Relaxed structures from a DFT study of these cases:
- an N vacancy with added F near the interface of Si3N4 on the polar faces of GaN
- an N vacancy near the interface of Si3N4 on the polar faces of GaN

They can include metastable forms and reference structures, such as a clean host or a free molecule. Learned potentials proposed many of the starting structures, and made any amorphous part.

A periodic cell (Ga75H21N145Si50, charge +1), relaxed in r2SCAN:
291
Lattice="11.4786 0 0 -0.4415 11.4701 0 -0.2932 -0.2245 23.9293" pbc="T T T"
H 7.213 10.317 0.036
N 10.186 1.204 0.478
N -0.008 6.574 0.58
N 9.156 4.377 0.677
N 1.704 0.405 0.846
N 6.998 1.953 0.802
N 6.13 4.989 0.771
N 2.167 8.829 0.832
N 10.547 9.607 0.79
N 4.34 11.076 0.82
N 3.832 2.696 0.88
N 0.746 3.523 0.876
N 3.045 5.753 0.855
N 8.301 7.343 0.933
N 5.262 8.066 0.888
N 7.427 10.393 1.02
Ga 8.745 2.477 1.257
Ga 9.245 10.949 1.326
Ga 0.416 1.638 1.396
Ga 5.697 3.167 1.406
Ga 10.924 4.833 1.438
Ga 4.737 6.252 1.415
Ga 1.767 7 1.36
Ga 10.126 7.821 1.366
Ga 0.847 10.16 1.39
Ga 6.556 0.271 1.486
Ga 3.382 0.88 1.476
Ga 2.571 4.069 1.48
Ga 7.843 5.551 1.465
Ga 3.917 9.319 1.494
Ga 6.998 8.604 1.554
N 8.802 2.498 3.273
N 1.69 7.079 3.345
N 10.107 7.84 3.319
N 9.228 10.929 3.301
N 6.545 0.196 3.424
N 3.48 0.94 3.418
N 0.367 1.726 3.358
N 5.66 3.259 3.367
N 2.569 3.998 3.417
N 10.962 4.817 3.351
N 7.877 5.544 3.381
N 4.811 6.313 3.38
N 3.911 9.357 3.41
N 0.821 10.114 3.362
N 7.004 8.608 3.458
Ga 1.69 0.439 3.996
Ga 10.096 1.231 3.992
Ga 7.019 2.002 3.962
Ga 3.907 2.733 4.023
Ga 0.804 3.501 4.003
Ga 9.208 4.261 3.988
Ga 6.103 5.029 4.013
Ga 3.023 5.803 3.98
Ga -0.053 6.591 4.013
Ga 8.352 7.329 4.012
Ga 5.232 8.079 4.048
Ga 2.124 8.851 4.014
Ga 10.538 9.64 3.972
Ga 7.467 10.42 4.005
Ga 4.35 11.151 4.054
N 7.015 2.002 5.93
N 9.217 4.282 5.934
N 3.028 5.811 5.942
N 10.539 9.653 5.929
N 1.697 0.464 5.963
N 10.102 1.235 5.953
N 3.91 2.752 5.973
N 0.814 3.516 5.956
N 6.123 5.043 5.954
N -0.063 6.583 5.959
N 8.349 7.348 5.95
N 5.236 8.102 5.981
N 2.136 8.877 5.963
N 7.467 10.421 5.954
N 4.35 11.166 5.994
Ga 6.57 0.221 6.574
Ga 3.455 0.977 6.607
Ga 0.389 1.74 6.618
Ga 8.772 2.503 6.579
Ga 5.679 3.258 6.582
Ga 2.582 4.03 6.589
Ga 10.982 4.79 6.585
Ga 7.89 5.561 6.559
Ga 4.791 6.307 6.581
Ga 1.716 7.087 6.578
Ga 10.108 7.884 6.582
Ga 7.015 8.631 6.556
Ga 3.903 9.377 6.589
Ga 0.819 10.159 6.605
Ga 9.232 10.923 6.591
N 6.562 0.222 8.535
N 8.772 2.519 8.53
N 5.674 3.268 8.534
N 2.585 4.036 8.549
N 10.992 4.797 8.539
N 7.891 5.586 8.5
N 4.8 6.31 8.527
N 1.72 7.096 8.521
N 10.114 7.923 8.531
N 7.015 8.646 8.5
N 3.907 9.375 8.529
N 9.242 10.938 8.548
N 3.46 0.992 8.564
N 0.407 1.75 8.594
N 0.832 10.173 8.576
Ga 9.207 4.317 9.133
Ga 6.137 5.047 9.146
Ga -0.061 6.609 9.103
Ga 8.347 7.373 9.104
Ga 5.252 8.101 9.098
Ga 7.469 10.427 9.125
Ga 4.335 11.165 9.129
Ga 10.103 1.258 9.18
Ga 7.005 2.011 9.155
Ga 3.908 2.777 9.2
Ga 0.845 3.537 9.237
Ga 3.031 5.815 9.171
Ga 2.144 8.873 9.173
Ga 10.561 9.695 9.249
Ga 1.725 0.468 9.263
N -0.089 6.643 11.018
N 8.356 7.412 11.036
N 5.282 8.086 11.038
N 10.091 1.294 11.122
N 7 2.009 11.117
N 9.186 4.364 11.067
N 6.148 5.039 11.101
N 3.032 5.829 11.118
N 2.161 8.847 11.124
N 7.477 10.442 11.084
N 4.308 11.127 11.071
N 3.91 2.796 11.163
N 0.843 3.565 11.243
N 1.756 0.465 11.264
N 10.58 9.763 11.278
Ga 6.518 0.202 11.615
Ga 7.024 8.65 11.605
Ga 8.773 2.584 11.708
Ga 5.686 3.273 11.748
Ga 10.952 4.884 11.651
Ga 7.873 5.667 11.717
Ga 4.813 6.314 11.695
Ga 1.655 7.05 11.698
Ga 10.108 7.928 11.722
Ga 3.952 9.317 11.664
Ga 3.542 1 11.81
Ga 0.377 1.749 11.848
Ga 9.18 11.04 11.812
Ga 2.621 4.093 11.924
Ga 0.948 10.127 11.937
H 4.042 1.155 13.407
H 0.229 1.536 13.385
N 6.315 -0.006 13.473
N 8.829 2.933 13.584
N 10.725 5.195 13.582
N 5.048 6.225 13.594
N 1.349 7.082 13.606
N 10.018 7.865 13.627
N 4.05 8.749 13.619
N 7.053 8.657 13.605
N 8.047 5.889 13.655
N 9.048 -0.092 13.847
N 5.633 3.202 13.819
N 2.994 4.326 13.799
N 1.591 9.803 13.861
H 6.607 3.437 14.046
H -0.084 4.528 14.001
Si 9.065 4.593 14.095
H 4.137 9.68 14.052
Si 8.437 7.523 14.197
Si 2.37 8.277 14.228
Si 7.069 10.455 14.174
Si 4.603 4.724 14.323
Si -0.239 6.824 14.253
Si 5.441 7.734 14.303
Si 5.676 1.325 14.435
H 0.515 2.682 14.438
H 9.378 10.948 14.401
Si 8.785 1.615 14.714
N 0.579 3.419 15.146
Si 0.987 10.609 15.174
Si 2.194 3.988 15.286
N 7.204 1.523 15.436
N 1.677 0.794 15.497
N 10.795 10.645 15.661
N 4.838 0.573 15.839
N 10.139 1.786 15.845
N 9.184 4.323 15.754
N 2.886 7.792 15.839
N 3.353 2.86 15.937
N 5.648 7.826 15.927
N 8.467 7.947 15.879
N 6.87 10.327 15.865
N -0.386 6.793 16.015
Si 10.608 3.438 16.129
N 4.649 5.047 16.061
Si 0 0.808 16.255
Si 3.189 1.235 16.27
H 9.086 5.118 16.375
N 1.98 5.348 16.37
Si 6.585 0.294 16.501
Si 6.966 8.677 16.464
Si 3.469 6.254 16.588
N 1.457 9.912 16.768
Si 9.809 7.614 16.895
Si 2.778 8.969 17.013
Si 4.403 3.601 17.06
H 6.495 2.631 17.221
Si 0.509 5.74 17.173
Si -0.208 10.176 17.272
N 11.058 4.19 17.58
N 5.629 2.572 17.759
H 6.728 6.144 17.805
N 2.788 1.258 17.941
N 10.439 8.909 17.937
N 0.016 0.309 17.979
N 9.339 6.449 18.068
N 7.18 8.958 18.136
N 7.114 0.384 18.175
H 2.367 0.426 18.326
N 3.343 3.974 18.348
N 3.799 6.603 18.282
N 0.571 6.693 18.653
H 8.724 1.985 18.758
Si 7.842 6.024 18.763
Si 3.648 8.174 18.939
Si 7.539 10.502 18.875
Si 2.637 2.587 19.006
Si 9.974 3.852 18.978
Si 5.958 1.369 19.108
N 9.67 2.162 19.084
N 8.243 4.418 19.258
Si 10.502 0.695 19.412
Si 3.796 5.241 19.392
Si 10.504 6.452 19.357
N 9.148 10.687 19.475
Si 6.588 8.319 19.63
Si 10.207 9.259 19.647
N 2.216 8.516 19.827
N 5.038 0.026 19.875
N 4.921 8.482 19.944
N 1.179 2.83 19.951
N 5.313 4.709 20.133
N 10.797 4.891 20.063
N 7.403 6.94 20.214
Si 1.494 6.998 20.164
N 3.718 2.255 20.274
N 2.336 5.496 20.345
N 9.878 7.735 20.302
N 6.822 9.929 20.33
N 6.431 2.396 20.429
Si 7.035 4.019 20.396
N 2.172 0.202 20.551
Si 0.928 4.43 20.634
N 0.038 9.78 20.691
Si 1.784 9.947 20.768
Si 4.99 10.026 20.79
Si 3.791 0.653 20.861
Si 4.912 3.197 20.891
Si 1.157 1.484 21.114
H -0.335 10.629 21.142
N 11.028 0.856 21.186
Si 8.665 7.367 21.462
H 0.161 8.137 21.621
N 0.621 7.227 21.693
N 3.297 10.001 21.717
Si 7.386 10.139 21.954
N 7.309 4.306 22.134
N 8.428 0.304 22.179
N 0.633 4.721 22.339
N 8.247 8.741 22.34
N 9.466 5.988 22.369
N 5.66 10.261 22.419
H 7.618 0.83 22.527
N 4.139 0.955 22.521
Si 9.843 1.226 22.534
N 10.078 2.972 22.541
N 4.531 3.603 22.499
H 5.442 6.115 22.534
N 1.675 2.253 22.575
Si -0.265 6.135 22.717
Si 8.914 4.349 22.826
Si 5.764 4.735 22.956
Si 4.156 10.867 23.021
Si 3.419 2.388 23.093
Si 0.339 3.265 23.094
H 1.929 8.597 23.741
H 10.179 9.364 23.698
H 5.002 7.881 23.797
H 7.969 7.261 23.85

A periodic cell (Ga75H21N145Si50, charge -2, net moment 1 μB), relaxed in r2SCAN:
291
Lattice="11.4786 0 0 -0.4415 11.4701 0 -0.2932 -0.2245 23.9293" pbc="T T T"
H 7.207 10.313 0.027
N 10.173 1.199 0.46
N -0.016 6.582 0.558
N 9.143 4.378 0.66
N 1.691 0.404 0.848
N 6.983 1.951 0.793
N 6.12 4.983 0.756
N 3.035 5.752 0.846
N 2.157 8.83 0.824
N 10.535 9.608 0.779
N 4.324 11.068 0.818
N 3.811 2.694 0.874
N 0.728 3.524 0.866
N 8.289 7.345 0.922
N 5.251 8.062 0.88
N 7.413 10.392 1.013
Ga 8.735 2.473 1.248
Ga 1.755 7.001 1.348
Ga 9.232 10.952 1.319
Ga 0.397 1.637 1.387
Ga 5.681 3.163 1.398
Ga 10.909 4.84 1.425
Ga 4.729 6.247 1.407
Ga 10.116 7.821 1.356
Ga 0.834 10.158 1.387
Ga 6.54 0.268 1.477
Ga 3.372 0.876 1.475
Ga 2.554 4.069 1.473
Ga 7.833 5.551 1.454
Ga 3.906 9.315 1.495
Ga 6.986 8.604 1.551
N 8.791 2.5 3.267
N 10.953 4.821 3.341
N 1.683 7.08 3.335
N 10.098 7.841 3.31
N 9.218 10.929 3.295
N 6.535 0.196 3.417
N 3.473 0.94 3.416
N 0.356 1.726 3.351
N 5.65 3.259 3.36
N 2.56 3.999 3.409
N 7.868 5.547 3.372
N 4.804 6.312 3.373
N 3.904 9.356 3.409
N 0.812 10.112 3.358
N 6.994 8.609 3.454
Ga 1.682 0.439 3.996
Ga 10.085 1.231 3.991
Ga 7.011 2.001 3.966
Ga 3.898 2.734 4.025
Ga 0.794 3.502 4
Ga 9.199 4.262 3.986
Ga 6.097 5.028 4.013
Ga 3.015 5.803 3.98
Ga -0.06 6.593 4.008
Ga 8.345 7.332 4.012
Ga 2.117 8.85 4.016
Ga 10.527 9.64 3.975
Ga 7.459 10.422 4.009
Ga 5.226 8.077 4.053
Ga 4.345 11.151 4.058
N 7.01 2 5.933
N 9.216 4.285 5.933
N 3.026 5.812 5.939
N 8.345 7.351 5.949
N 10.533 9.653 5.929
N 1.695 0.463 5.959
N 10.097 1.231 5.952
N 3.908 2.755 5.973
N 0.814 3.518 5.951
N 6.119 5.043 5.953
N -0.063 6.588 5.953
N 5.233 8.103 5.984
N 2.136 8.879 5.961
N 7.461 10.422 5.955
N 4.351 11.168 5.997
Ga 6.57 0.22 6.597
Ga 3.454 0.977 6.615
Ga 0.386 1.74 6.618
Ga 8.77 2.503 6.583
Ga 5.677 3.259 6.593
Ga 2.581 4.033 6.599
Ga 10.983 4.796 6.586
Ga 7.886 5.564 6.564
Ga 4.788 6.309 6.592
Ga 1.715 7.09 6.585
Ga 10.105 7.885 6.593
Ga 7.012 8.635 6.571
Ga 3.901 9.38 6.602
Ga 0.813 10.158 6.611
Ga 9.224 10.919 6.607
N 8.776 2.523 8.531
N 5.678 3.27 8.543
N 11.005 4.808 8.534
N 7.887 5.591 8.5
N 4.8 6.312 8.534
N 1.728 7.102 8.523
N 10.116 7.925 8.538
N 7.016 8.653 8.51
N 3.908 9.383 8.536
N 6.569 0.223 8.556
N 3.461 0.996 8.564
N 0.407 1.754 8.583
N 2.591 4.042 8.556
N 0.828 10.17 8.572
N 9.232 10.93 8.564
Ga 9.218 4.328 9.121
Ga -0.05 6.621 9.12
Ga 8.346 7.38 9.125
Ga 5.255 8.106 9.119
Ga 10.108 1.251 9.18
Ga 7.011 2.014 9.177
Ga 3.911 2.776 9.218
Ga 0.848 3.536 9.24
Ga 6.137 5.051 9.163
Ga 3.031 5.823 9.195
Ga 2.144 8.881 9.191
Ga 7.464 10.421 9.186
Ga 4.336 11.173 9.158
Ga 1.721 0.464 9.266
Ga 10.564 9.698 9.279
N 9.217 4.382 11.041
N -0.061 6.662 11.032
N 8.36 7.411 11.041
N 5.281 8.086 11.041
N 10.101 1.276 11.11
N 7.024 2.023 11.142
N 6.154 5.042 11.118
N 3.036 5.84 11.139
N 2.166 8.86 11.13
N 4.309 11.144 11.088
N 1.74 0.458 11.226
N 3.922 2.797 11.172
N 0.855 3.563 11.239
N 7.462 10.431 11.155
N 10.586 9.766 11.304
Ga 10.982 4.899 11.648
Ga 6.508 0.211 11.674
Ga 8.818 2.598 11.676
Ga 7.893 5.657 11.724
Ga 4.821 6.323 11.724
Ga 10.107 7.932 11.737
Ga 7.016 8.625 11.713
Ga 3.955 9.328 11.672
Ga 0.386 1.737 11.843
Ga 5.69 3.274 11.76
Ga 1.675 7.082 11.756
Ga 3.5 0.995 11.863
Ga 2.631 4.094 11.929
Ga 9.179 11.034 11.852
Ga 0.967 10.141 11.996
H 3.676 1.136 13.417
H 0.277 1.53 13.378
N 6.224 0.17 13.516
N 9.096 2.979 13.51
N 10.824 5.243 13.578
N 8.098 5.778 13.649
N 5.027 6.228 13.63
N 9.988 7.84 13.633
N 6.996 8.317 13.604
N 4.093 8.801 13.609
N 1.378 7.158 13.663
N 2.986 4.343 13.801
N 9.176 0.051 13.882
N 5.646 3.273 13.892
N 1.65 9.857 13.87
H 0.015 4.569 13.996
H 4.221 9.755 13.977
H 6.608 3.593 14.067
Si 9.209 4.595 14.071
Si 8.395 7.438 14.162
Si 5.466 7.761 14.25
Si -0.214 6.871 14.266
Si 2.418 8.342 14.328
Si 4.569 4.766 14.361
H 9.444 10.989 14.442
H 0.559 2.649 14.475
Si 7.106 11.298 14.538
Si 5.808 1.517 14.568
Si 9.017 1.761 14.689
N 0.6 3.446 15.115
N 7.429 1.491 15.247
Si 2.192 4.009 15.283
Si 1.096 10.577 15.275
N 1.653 0.827 15.49
N 9.257 4.28 15.728
N 10.847 10.586 15.686
N 4.811 0.708 15.809
N 3.054 7.809 15.848
N 10.245 1.792 15.913
N 3.338 2.896 15.949
N 8.441 7.868 15.868
N 6.831 10.349 15.875
N -0.405 6.793 16.019
N 5.554 8.027 15.965
N 4.617 5.082 16.094
Si 10.693 3.434 16.156
Si 0.032 0.716 16.304
Si 3.126 1.272 16.257
H 9.081 5.048 16.366
N 1.933 5.357 16.364
Si 7.052 8.719 16.407
Si 3.379 6.27 16.605
Si 4.13 8.959 16.719
Si 5.423 11.053 16.718
N 1.614 9.886 16.77
Si 9.805 7.61 16.898
H 6.368 2.368 17.096
Si 4.393 3.621 17.076
Si 0.488 5.764 17.178
Si 0.004 10.059 17.27
N 11.079 4.203 17.604
N 5.618 2.582 17.756
H 6.719 6.116 17.798
N 2.784 1.256 17.942
N 10.448 8.89 17.919
N 0.058 0.246 18.017
N 6.895 0.246 18.125
N 9.33 6.435 18.069
N 7.142 8.929 18.111
H 2.347 0.402 18.26
N 3.743 6.568 18.297
N 3.33 3.958 18.37
H 8.76 1.981 18.61
N 0.55 6.676 18.665
Si 7.835 6.007 18.756
Si 3.665 8.21 18.82
Si 7.462 10.491 18.847
N 9.665 2.143 19.048
Si 2.618 2.57 19.011
Si 9.972 3.84 18.978
Si 5.899 1.336 19.085
N 8.233 4.399 19.25
Si 10.492 0.657 19.361
Si 3.772 5.239 19.397
Si 10.488 6.452 19.368
N 9.082 10.684 19.437
Si 6.539 8.289 19.625
Si 10.169 9.261 19.592
N 2.216 8.548 19.725
N 4.982 -0.002 19.904
N 1.161 2.836 19.956
N 4.881 8.407 19.988
N 5.299 4.687 20.137
N 10.771 4.883 20.076
Si 1.515 7.027 20.111
N 7.385 6.92 20.202
N 3.687 2.24 20.293
N 9.846 7.744 20.292
N 6.78 9.897 20.318
N 6.404 2.363 20.409
Si 7.013 3.987 20.37
N 2.321 5.502 20.356
N 2.136 0.197 20.558
Si 0.917 4.442 20.627
N 0.009 9.772 20.636
Si 1.76 9.932 20.702
Si 4.936 9.971 20.789
Si 3.749 0.637 20.875
Si 4.896 3.174 20.885
Si 1.119 1.476 21.1
H -0.357 10.608 21.112
N 10.992 0.846 21.163
Si 8.638 7.365 21.445
H 0.138 8.138 21.574
N 0.613 7.236 21.652
N 3.247 9.97 21.721
Si 7.344 10.122 21.934
N 7.298 4.282 22.116
N 8.397 0.285 22.175
N 0.617 4.723 22.337
N 8.205 8.726 22.338
N 9.451 5.991 22.357
N 5.622 10.235 22.417
H 7.592 0.813 22.529
N 4.102 0.934 22.534
Si 9.823 1.21 22.505
N 10.06 2.966 22.528
N 4.521 3.58 22.497
H 5.431 6.096 22.517
N 1.645 2.244 22.569
Si -0.271 6.146 22.689
Si 8.902 4.346 22.806
Si 5.755 4.717 22.938
Si 4.118 10.84 23.013
Si 3.393 2.375 23.087
Si 0.316 3.262 23.083
H 1.923 8.608 23.732
H 10.172 9.369 23.687
H 7.955 7.274 23.84
H 4.991 7.886 23.789

A periodic cell (Ga75H21N145Si50, charge +3), relaxed in r2SCAN:
291
Lattice="11.4786 0 0 -0.4415 11.4701 0 -0.2932 -0.2245 23.9293" pbc="T T T"
H 7.206 10.316 0.032
N 10.183 1.202 0.475
N -0.01 6.575 0.581
N 9.155 4.376 0.677
N 6.993 1.956 0.818
N 6.126 4.991 0.768
N 2.166 8.832 0.822
N 10.543 9.609 0.779
N 4.336 11.078 0.819
N 1.699 0.421 0.909
N 3.83 2.697 0.879
N 0.74 3.525 0.878
N 3.038 5.753 0.906
N 8.296 7.343 0.927
N 5.259 8.069 0.881
N 7.423 10.393 1.015
Ga 8.747 2.48 1.261
Ga 9.239 10.947 1.327
Ga 0.384 1.659 1.414
Ga 5.693 3.177 1.414
Ga 10.916 4.839 1.443
Ga 4.758 6.261 1.42
Ga 1.745 7.017 1.371
Ga 10.116 7.824 1.365
Ga 0.835 10.141 1.385
Ga 6.556 0.263 1.492
Ga 3.41 0.888 1.489
Ga 2.557 4.045 1.49
Ga 7.843 5.553 1.466
Ga 3.916 9.319 1.495
Ga 6.997 8.605 1.554
N 8.8 2.497 3.269
N 1.688 7.08 3.343
N 10.106 7.841 3.315
N 0.821 10.12 3.35
N 9.226 10.929 3.297
N 6.543 0.197 3.424
N 3.477 0.941 3.421
N 0.363 1.727 3.363
N 5.659 3.259 3.368
N 2.567 4.001 3.419
N 10.96 4.818 3.352
N 7.875 5.544 3.38
N 4.806 6.313 3.376
N 3.909 9.358 3.407
N 7.002 8.607 3.456
Ga 1.687 0.44 4.007
Ga 10.088 1.228 3.998
Ga 7.019 2 3.969
Ga 3.908 2.735 4.03
Ga 0.797 3.505 4.012
Ga 9.204 4.262 3.991
Ga 6.104 5.03 4.016
Ga 3.021 5.806 3.991
Ga -0.059 6.591 4.016
Ga 8.35 7.33 4.014
Ga 2.126 8.855 4.015
Ga 10.532 9.64 3.972
Ga 7.466 10.417 4.008
Ga 5.232 8.082 4.05
Ga 4.352 11.148 4.059
N 7.015 2.001 5.931
N 9.217 4.28 5.934
N 3.026 5.81 5.944
N 8.349 7.347 5.949
N 10.541 9.653 5.925
N 1.696 0.463 5.964
N 10.102 1.234 5.953
N 3.908 2.752 5.974
N 0.815 3.515 5.958
N 6.12 5.043 5.953
N -0.062 6.583 5.958
N 5.234 8.1 5.979
N 2.134 8.878 5.959
N 7.467 10.42 5.953
N 4.349 11.167 5.995
Ga 6.571 0.219 6.576
Ga 3.454 0.975 6.611
Ga 0.387 1.738 6.623
Ga 8.773 2.502 6.582
Ga 5.68 3.258 6.584
Ga 2.581 4.03 6.595
Ga 10.98 4.79 6.587
Ga 7.891 5.561 6.559
Ga 4.79 6.307 6.584
Ga 1.714 7.088 6.581
Ga 10.107 7.884 6.581
Ga 7.015 8.629 6.556
Ga 3.902 9.375 6.589
Ga 0.817 10.157 6.609
Ga 9.232 10.921 6.591
N 6.563 0.219 8.535
N 8.774 2.516 8.531
N 5.674 3.265 8.535
N 10.994 4.795 8.54
N 7.892 5.582 8.499
N 4.799 6.307 8.529
N 1.721 7.094 8.522
N 10.116 7.921 8.53
N 7.016 8.643 8.5
N 3.907 9.373 8.528
N 9.244 10.936 8.548
N 3.46 0.992 8.567
N 0.407 1.748 8.596
N 2.586 4.034 8.553
N 0.833 10.171 8.578
Ga 9.208 4.313 9.131
Ga 6.14 5.045 9.141
Ga -0.06 6.607 9.103
Ga 8.35 7.37 9.1
Ga 5.253 8.099 9.093
Ga 7.472 10.424 9.121
Ga 4.336 11.162 9.123
Ga 10.103 1.254 9.182
Ga 7.007 2.008 9.153
Ga 3.909 2.776 9.198
Ga 0.843 3.534 9.236
Ga 3.03 5.814 9.17
Ga 2.145 8.871 9.172
Ga 10.561 9.693 9.246
Ga 1.724 0.466 9.263
N -0.086 6.639 11.021
N 8.36 7.407 11.035
N 5.283 8.08 11.038
N 10.094 1.288 11.127
N 7.002 2.004 11.118
N 9.189 4.358 11.068
N 6.153 5.035 11.098
N 3.034 5.825 11.123
N 2.164 8.842 11.127
N 7.48 10.436 11.084
N 4.31 11.124 11.069
N 3.914 2.794 11.17
N 0.846 3.561 11.247
N 1.759 0.464 11.27
N 10.583 9.759 11.28
Ga 6.522 0.196 11.606
Ga 10.952 4.88 11.648
Ga 7.028 8.644 11.59
Ga 8.775 2.578 11.707
Ga 5.694 3.27 11.741
Ga 7.879 5.66 11.706
Ga 4.819 6.306 11.68
Ga 1.656 7.049 11.697
Ga 10.112 7.925 11.716
Ga 3.954 9.314 11.654
Ga 3.546 0.995 11.794
Ga 9.183 11.033 11.807
Ga 0.378 1.745 11.852
Ga 2.622 4.088 11.908
Ga 0.949 10.124 11.932
H 4.092 1.172 13.411
H 0.235 1.54 13.393
N 6.305 -0.023 13.464
N 8.824 2.925 13.587
N 10.722 5.191 13.582
N 5.049 6.215 13.594
N 1.358 7.07 13.614
N 10.018 7.857 13.628
N 7.043 8.641 13.603
N 4.06 8.745 13.622
N 8.044 5.881 13.652
N 5.642 3.206 13.825
N 3.01 4.321 13.812
N 9.039 -0.106 13.859
N 1.597 9.795 13.862
H 6.62 3.43 14.046
H -0.089 4.522 13.998
H 4.145 9.682 14.043
Si 9.063 4.584 14.095
Si 8.437 7.511 14.187
Si 2.376 8.274 14.228
Si 7.058 10.446 14.163
Si 4.634 4.711 14.328
Si -0.237 6.814 14.253
Si 5.451 7.734 14.267
Si 5.659 1.311 14.41
H 0.515 2.688 14.437
H 9.373 10.934 14.407
Si 8.78 1.605 14.713
N 0.578 3.422 15.15
Si 0.987 10.604 15.17
Si 2.181 3.999 15.299
N 7.195 1.503 15.428
N 1.679 0.791 15.497
N 10.795 10.643 15.659
N 4.828 0.577 15.835
N 10.136 1.784 15.847
N 9.18 4.321 15.756
N 2.91 7.795 15.843
N 3.347 2.875 15.94
N 5.665 7.79 15.919
N 8.464 7.936 15.877
N 6.81 10.298 15.854
N -0.382 6.787 16.017
Si 10.601 3.435 16.132
N 4.664 5.05 16.067
Si -0.005 0.805 16.253
Si 3.188 1.235 16.26
H 9.08 5.117 16.375
N 1.987 5.354 16.38
Si 6.563 0.293 16.498
Si 6.982 8.67 16.472
Si 3.477 6.26 16.597
N 1.454 9.909 16.766
Si 9.816 7.606 16.898
Si 2.771 8.968 17.023
Si 4.412 3.604 17.072
H 6.495 2.626 17.224
Si 0.504 5.738 17.181
Si -0.209 10.173 17.269
N 11.059 4.188 17.584
N 5.626 2.562 17.758
H 6.73 6.141 17.812
N 2.777 1.273 17.931
N 10.44 8.903 17.934
N 0.019 0.306 17.978
N 9.34 6.448 18.073
N 7.179 8.95 18.138
N 7.108 0.375 18.168
H 2.281 0.463 18.277
N 3.343 3.981 18.35
N 3.81 6.605 18.285
H 8.727 1.983 18.746
N 0.573 6.689 18.66
Si 7.845 6.02 18.77
Si 3.651 8.175 18.945
Si 7.535 10.499 18.875
Si 2.637 2.593 19.012
Si 9.975 3.847 18.983
Si 5.96 1.359 19.113
N 9.67 2.159 19.084
N 8.248 4.416 19.264
Si 10.499 0.69 19.409
Si 3.805 5.245 19.399
Si 10.504 6.451 19.364
N 9.146 10.683 19.468
Si 6.589 8.314 19.638
Si 10.205 9.258 19.644
N 2.216 8.516 19.826
N 5.038 0.021 19.874
N 1.185 2.831 19.964
N 4.922 8.476 19.953
N 5.318 4.706 20.134
N 10.805 4.888 20.068
N 7.407 6.938 20.22
Si 1.498 6.999 20.169
N 3.723 2.252 20.27
N 2.343 5.498 20.349
N 9.879 7.734 20.305
N 6.822 9.927 20.331
N 6.433 2.392 20.428
Si 7.04 4.014 20.4
N 2.17 0.202 20.545
Si 0.936 4.431 20.637
N 0.036 9.777 20.688
Si 1.782 9.946 20.765
Si 4.992 10.024 20.792
Si 3.79 0.65 20.856
Si 4.914 3.194 20.891
Si 1.151 1.474 21.112
H -0.341 10.623 21.144
N 11.024 0.852 21.184
Si 8.666 7.366 21.468
H 0.161 8.134 21.625
N 0.622 7.224 21.696
N 3.291 10.001 21.719
Si 7.387 10.139 21.955
N 7.307 4.302 22.137
N 8.423 0.307 22.172
N 0.643 4.716 22.346
N 8.252 8.744 22.342
N 9.47 5.984 22.368
N 5.659 10.258 22.419
H 7.605 0.842 22.48
N 4.14 0.953 22.518
Si 9.837 1.225 22.529
N 10.078 2.972 22.54
N 4.525 3.604 22.498
H 5.437 6.115 22.53
N 1.666 2.229 22.59
Si -0.263 6.133 22.721
Si 8.912 4.348 22.829
Si 5.764 4.737 22.954
Si 4.157 10.863 23.02
Si 3.423 2.384 23.093
Si 0.328 3.258 23.096
H 1.93 8.591 23.731
H 10.164 9.36 23.688
H 7.961 7.262 23.845
H 5.003 7.885 23.79
